First-principles data

- the gas-phase dissociative ionization e⁻ + NMe2Pr → (CH3)2NCH2CH2 + CH3⁺ + 2 e⁻, parent molecule: N,N-dimethylpropylamine: ωB97M-V//ωB97X-D3(BJ) thermochemical threshold at 0 K 13.52 eV
- C-type Y<sub>2</sub>O<sub>3</sub>, Pb<sub>Y</sub> defect, 8a site, CN = 6 (O), d<sub>avg</sub> = 2.28 Å: G₀W₀@r2SCAN + r2SCAN relaxation energies (remark: spin-orbit coupling matters here, and is left out; the host's gap may be too narrow; not converged with the cell's size; not checked against measurements) ε(+1/-1) − E<sub>v</sub> 2.73 eV